Calculated properties

Calculations on Ga on As's site next to Zn on Ga's site in zinc-blende GaAs [F-43m] (charge -1, atom: As with 1 Zn at 2.39 Å and 3 Ga at 2.44 to 2.46 Å, 2.4 Å from the defect) with PBEsol ΔSCF on r²SCAN geometries (remark: such values missed their lab check; one k-point can split like atoms by about 0.3 eV) yield an As 3d core-level binding energy shift from the defect-free crystal of -0.33 eV.

Calculations on the etch step (*Ge)2(*GeH)Ge• + SF4(g) → (*Ge)2(*GeH)GeF + SF3(g) (the dangling bond taking F from SF4) on (100) germanium with a 2×1 dimer reconstruction and every dimer atom singly H-terminated (cell area 1.28 nm²) with rev-vdW-DF2//r²SCAN+rVV10 (remark: not checked against measurements; a structure isn't fully relaxed) yield an energy of reaction for infinitely separated reactants and products of -0.75 eV and an energy required to desorb the volatile reaction product of 0.56 eV.